Simulation summary

We ran LAK on r²SCAN geometries on an O atom (bonded to 3 In at 2.00 to 2.09 Å) in non-crystalline In–Ga–Zn oxide with [In]:[Ga]:[Zn] = 4:1:1 (melt-quench model no. 6, without defects) (remark: such values missed their lab check; a learned potential made the glass) and found that its ¹⁷O NMR quadrupolar coupling parameter C_Q is 3.74 MHz.

When an O atom (bonded to 2 Ga and 1 Zn; 2.78 Å from the defect) at an O vacancy with one H 2.2 Å away (charge -1; as H on metal; the missing O was bonded to 2 Ga and 1 Zn; the metals nearest to the vacant site are Ga at 1.4 Å, Ga at 1.6 Å, Zn at 2.4 Å, Ga at 2.7 Å and Zn at 3.1 Å) in amorphous Ga-Zn mixed oxide with a molar Ga-to-Zn ratio of 5:1 is calculated with r²SCAN (remark: such values missed their lab check; a learned potential made the glass; metals trap two of the electrons), the ¹⁷O NMR quadrupolar coupling parameter C_Q is 5.88 MHz and the asymmetry parameter η of the electric field gradient tensor is 0.45.

When an O atom (bonded to 3 In and 1 Ga; 3.11 Å from the defect) at an O vacancy holding two H (charge +2; as one H on metal and a hydroxyl; the missing O was bonded to 4 In; nearest metals In at 2.1 Å, In at 2.5 Å, In at 2.6 Å, In at 3.1 Å and In at 3.7 Å) in amorphous In-Ga-Zn oxide (In:Ga:Zn = 3:1:1) is calculated with r²SCAN (remark: such values missed their lab check; a learned potential made the glass), the ¹⁷O NMR quadrupolar coupling parameter C_Q is -2.26 MHz and the asymmetry parameter η of the electric field gradient tensor is 0.35.

When an O atom (bonded to 1 In and 3 Zn; 3.30 Å from the defect) at an O vacancy holding one H (charge -1; as H on metal; the missing O was bonded to 1 In, 1 Ga and 2 Zn; nearest metals In at 1.7 Å, Zn at 2.1 Å, Zn at 2.2 Å, Ga at 2.6 Å and Ga at 3.5 Å) in non-crystalline In–Ga–Zn oxide with [In]:[Ga]:[Zn] = 1:1:2 is calculated with LAK on r²SCAN geometries (remark: such values missed their lab check; a learned potential made the glass; metals trap two of the electrons, and in HSE06 such forms are almost never as stable as charge +1), the ¹⁷O NMR quadrupolar coupling parameter C_Q is -3.35 MHz.